AlZr4N3 [P63/mmc, No. 194], S_N (site 1 of 2), 1 of 18 replaced by r²SCAN => density of states within about 0.4 eV of the Fermi level 0.286 states/eV per atom
Mo3NbTi2N6 [R3, No. 146], W_Ti (site 1 of 2), 1 of 8 replaced by WC => density of states within about 0.4 eV of the Fermi level 0.362 states/eV per atom
Ti3RhPt2, (110) film, about 8 Å thick ({110} on the underlying tetragonal axes) by GGA-PBEsol => work function 4.36 eV
TiBr2 [C2/m, No. 12], neutral Ti_i, supercell size: 36 atoms by rVV10 => net spin moment of the cell 2 μB, largest spin moment on one atom 1.528 μB
GaCu3La2Ge4 [P-4m2, No. 115], In_Ge (site 1 of 3), 1 of 16 replaced by GGA-PBEsol => density of states within about 0.4 eV of the Fermi level 0.274 states/eV per atom
Sn2Ge3SSe4 [Cm] by GGA-PBEsol => lattice constant a 6.923 Å, lattice constant b 3.999 Å, lattice constant c 16.84 Å
AlInCu2Se4 [I-42m, No. 121], Tl_In, 1 of 4 replaced by r²SCAN-L (remark: doubtful: it includes the strain energy of another functional's geometry) => substitution energy 1.01 eV
Ni2Fe3 [Pmna, No. 53], (100) surface, 4.0 Å thick by PBEsol+SOC => density of states within about 0.2 eV of the Fermi level 1.181 states/eV per atom, largest spin moment on one atom 2.741 μB, largest orbital moment on one atom, in size 0.057 μB
alpha-WNbLiO6, (100) surface, 9.4 Å thick by r²SCAN+rVV10 => ionization potential 8.01 eV
Rh2LaSiP [I4mm, No. 107] by r²SCAN => volume 17.0 Å³/atom
AlZn5Y6 [Cmmm, No. 65], (010) surface, 22.5 Å thick by PET-OMAD-S (machine-learned potential) => surface energy 1.02 J/m2
TaMo6 [R-3], Pb substituting for Ta, 1 in 5 by HISS => density of states within about 0.4 eV of the Fermi level 0.404 states/eV per atom
CdCaOS [Pmm2, No. 25] by MVS => electron effective mass 0.21 m_e
AlAu3Pd [C2/m, No. 12] by r²SCAN => formation energy -0.33 eV/atom
CoNi2 [Immm] by GGA-PBEsol (remark: without LO-TO splitting) => highest zone-center phonon 279 cm-1
Pt3SeS5 [Cm] by r²SCAN+D3(BJ) (remark: doubtful) => electron effective mass 0.28 m_e
ScY4La4 [I4/mmm, No. 139], (001) surface, 5.1 Å thick by r²SCAN => mean distance to the nearest neighbour 3.368 Å, distance between the film's outermost nuclei 2.525 Å, shortest distance between two atoms 3.264 Å
Hf5Se4 [I4/m, No. 87], S_Se, 1 of 12 replaced by HSE => substitution energy -0.31 eV
CoNiCuAl2 [P3m1], (11-20) surface, 5.9 Å film by PET-OMat-S (machine-learned potential) => surface energy 1.54 J/m2
WNiP [P31m], C substituting for P (3-fold site), 1 in 9 by r²SCAN => substitution energy 2.50 eV
NiRh2MgC [P4/mmm, No. 123], Ru_Rh, 1 of 12 replaced by HSE03 => density of states within about 0.4 eV of the Fermi level 0.348 states/eV per atom
RhBaO6I [P312, No. 149] by HSE => computed smallest direct gap 3.417 eV
Li5NBr2 [Immm, No. 71], (010) surface, 6.0 Å thick by HISS => computed band gap 3.30 eV
Ru2LaB2, thin (010)-oriented layer, ~9 Å thick, outermost La replaced by Y by GGA-PBEsol => mean distance to the nearest neighbour 2.177 Å, height between the outermost atoms 7.457 Å, distance from a replaced site to the nearest atom of the rest of the film 2.729 Å
WPd9Zn2 [P4/mmm], In substituting for Pd (site 2 of 4), 1 in 36 by GGA-PBEsol => density of states within about 0.4 eV of the Fermi level 0.578 states/eV per atom
high-pressure clinoenstatite (MgSiO3), Fe_Si, 25% Fe doping by HSE => lattice constant a 9.513 Å, lattice constant b 8.828 Å, lattice constant c 5.073 Å, mean distance from the doped site to its 4 nearest neighbours 1.785 Å, change in volume per atom 2.223 %
Sc2S2Te [Immm, No. 71], (010) surface, 12.6 Å thick by rev-vdW-DF2 => ionization potential 5.54 eV
ZnNiY2, thin (110)-oriented layer, roughly 10 angstroms thick by BEEF-vdW => density of states within about 0.2 eV of the Fermi level 0.781 states/eV per atom
beta-TiBa2O4, In_Ti, 1 of 4 replaced by GGA-PBEsol => net spin moment of the cell 0.999 μB, largest spin moment on one atom 0.437 μB
Ga3Sc10As3 [P-62m, No. 189] by GGA-PBEsol => bulk modulus 88 GPa
CaGe2As2 [R-3m] by HSE => computed band gap 0.00 eV
NiPt2Ta [Pmmn, No. 59] by GGA-PBEsol => density of states within about 0.4 eV of the Fermi level 0.549 states/eV per atom